According to r2SCAN+D3(BJ)-ATM, Fr2AgBiBr2Cl4 in I4/mmm (remark: doubtful: the cell and its end members may not have kept one structure) has an energy of mixing from Fr2AgBiCl6 and Fr2AgBiBr6 in the Fm-3m structure of 4.705 meV/atom.